Computed values

At the r2SCAN meta-GGA level, Y2MnSi [Amm2] shows a resistivity–mean free path product along the worst axis of 67.6 ×10⁻¹⁶ Ω m² and a spin polarization of the current of -20 %.
At the r2SCAN meta-GGA level, LaNiCu [P-6m2] shows a resistivity–mean free path product along the worst axis of 17.0 ×10⁻¹⁶ Ω m².
At the r2SCAN meta-GGA level, BaNi2In3 [Cmcm] shows a resistivity–mean free path product along the worst axis of 24.5 ×10⁻¹⁶ Ω m².
At the r2SCAN meta-GGA level, Zr2CuIn3 [Cm] shows a resistivity–mean free path product along the worst axis of 59.2 ×10⁻¹⁶ Ω m².
At the r2SCAN meta-GGA level, Li2MnSbSe4 [P2/m] shows a resistivity–mean free path product along the worst axis of 50.7 ×10⁻¹⁶ Ω m² and a spin polarization of the current of 40 %.
At the r2SCAN meta-GGA level, RhIrAsO6 [P-31c] shows a resistivity–mean free path product along the worst axis of 57.3 ×10⁻¹⁶ Ω m² and a spin polarization of the current of -84 %.
According to r2SCAN meta-GGA, La2RhZn [P21/m] has a resistivity–mean free path product along the worst axis of 23.2 ×10⁻¹⁶ Ω m².
According to r2SCAN meta-GGA, Ca3PtSn3 [C2/m] has a resistivity–mean free path product along the worst axis of 68.7 ×10⁻¹⁶ Ω m².